Calculated properties

Calculations on Pd2Zr3Si3 (space group Cmcm) with DFT-PBE yield a calculated density of 6.96 g/cm3, an E_coh per atom of 5.93 eV per atom and a total density of states (TDOS) at EF of 0.39 per eV per atom.
With DFT-r2SCAN, we obtain for MnPbF6 (space group R-3m) a calculated density of 6.15 g/cm3, an E_compound − E_competing phases of -121 meV per atom and an E_coh per atom of 4.11 eV per atom.
Calculations on NbSBr (space group P21/m) with r2SCAN+rVV10 yield a calculated density of 5.14 g/cm3, an E_compound − E_competing phases of 66 meV per atom, an E_coh per atom of 4.99 eV per atom and a total density of states (TDOS) at EF of 0.34 per eV per atom.
Calculations on Sr2FeO5C (space group Amm2) with r2SCAN+U yield a calculated density of 4.36 g/cm3 and an E_compound − E_competing phases of 95 meV per atom.